r2SCAN meta-GGA run on scandium monosilicide (Cmcm), substitutional Si (Si_Sc) in the off-centre configuration finished: ΔV_rel, 192-site supercell = -0.1 Å^3, nearest defect atom–Si distance = 2.44 angstrom, off-centre displacement of the Si defect atom from its site = 0.86 angstrom, Bader net charge of the silicon atom forming the defect = -0.46 e